Formula; Space group; Method; Result
IrRu3BiTe3Se4; R3; optB86b-vdW; cell volume per atom 20.3 Å^3/atom
Ta7W; Pm-3; DFT (r2SCAN); "modulus of rigidity 52 GPa; elastic modulus (E) 145 GPa"
YSb3Se6; Pm; DFT (r2SCAN); net spin moment 0.00 μ_B/atom
ScYRb2S4; R-3m; Meep, on r2SCAN with the gap of HSE06; "WGP extinction ratio at λ = 193 nm 31.0 dB; TM transmittance of the wire grid at 193 nm 31 %"